Calculated properties

1. Mn2VO4 (P1): r2SCAN+U shifted to the HSE06 gap index of refraction at 44° to the a-axis for a wavelength of 589 nm 1.95, refractive index at 589 nm at 26° to the c axis 2.10, index of refraction at 46° to the a-axis for a wavelength of 589 nm 2.16
2. PbGa2S4 (Fddd): r2SCAN shifted to the HSE06 gap + SOC refractive index along the a axis at 589 nm 2.77, refractive index along the b axis at 589 nm 2.89, nc(589 nm) 2.79
3. C12H19Cl3N2O (P1): r2SCAN+rVV10 shifted to the HSE06 gap refractive index at 589 nm at 27° to the c axis 1.59, index of refraction at 35° to the a-axis for a wavelength of 589 nm 1.81, 589 nm refractive index along an indicatrix axis inclined at 34° to b 1.82
4. Ca2N2At (C2/c): r2SCAN shifted to the HSE06 gap refractive index along the b axis at 589 nm 2.30, refractive index at 589 nm at 16° to the c axis 2.15, index of refraction at 27° to the a-axis for a wavelength of 589 nm 2.30
5. Cs3Hg2Cl7 (I4/mmm): r2SCAN+rVV10 shifted to the HSE06 gap refractive index at 589 nm (E ⊥ c) 1.95, nc(589 nm) 1.94
6. KTlTiO3 (C2/c): r2SCAN shifted to the HSE06 gap refractive index along the a axis at 589 nm 2.05, refractive index along the b axis at 589 nm 2.19, n(589 nm, E ⊥ ab) 2.22
7. Sr2Mg2Bi3 (C2/m): r2SCAN+rVV10 shifted to the HSE06 gap refractive index at 589 nm at 60° to the c axis 3.68, refractive index along the b axis at 589 nm 3.84, index of refraction at 25° to the a-axis for a wavelength of 589 nm 3.98
8. Na2BaNiH8 (P-3m1): r2SCAN shifted to the HSE06 gap refractive index at 589 nm (E ⊥ c) 1.94, nc(589 nm) 1.96
9. BiBr2Cl (C2/m): r2SCAN shifted to the HSE06 gap + SOC refractive index at 589 nm at 43° to the c axis 2.38, refractive index along the b axis at 589 nm 2.45, index of refraction at 23° to the a-axis for a wavelength of 589 nm 2.61
10. C16H8F6O6S2 (P-1): r2SCAN+rVV10 shifted to the HSE06 gap 589 nm refractive index along an indicatrix axis inclined at 49° to b 1.54, refractive index at 589 nm nearly normal to the ab plane 1.99, index of refraction at 35° to the a-axis for a wavelength of 589 nm 2.20
11. Mn2(SO4)3 (manganic sulfate) (P2_1/c): r2SCAN+U shifted to the HSE06 gap index of refraction at 16° to the a-axis for a wavelength of 589 nm 1.86, refractive index at 589 nm at 20° to the c axis 1.93, refractive index along the b axis at 589 nm 2.03
12. KBa2PuO6 (P2_1/c): r2SCAN shifted to the HSE06 gap refractive index at 589 nm at 11° to the c axis 2.08, refractive index along the b axis at 589 nm 2.10, index of refraction at 24° to the a-axis for a wavelength of 589 nm 2.11
13. C3H9ClOPdS (P21/c): r2SCAN+rVV10 shifted to the HSE06 gap refractive index at 589 nm at 15° to the c axis 1.78, refractive index along the b axis at 589 nm 1.87, index of refraction at 12° to the a-axis for a wavelength of 589 nm 1.96
14. C4H8Cl3GaO (P2_1/m): r2SCAN+rVV10 shifted to the HSE06 gap refractive index at 589 nm at 49° to the c axis 1.60, index of refraction at 35° to the a-axis for a wavelength of 589 nm 1.65, refractive index along the b axis at 589 nm 1.66
15. SrAg2Se2 (I4/mmm): r2SCAN shifted to the HSE06 gap refractive index at 589 nm (E ⊥ c) 2.91, nc(589 nm) 3.85
16. K2PtS15 (Cc): r2SCAN+rVV10 shifted to the HSE06 gap refractive index at 589 nm nearly normal to the ab plane 2.57, refractive index along the b axis at 589 nm 2.69, index of refraction at 9° to the a-axis for a wavelength of 589 nm 2.70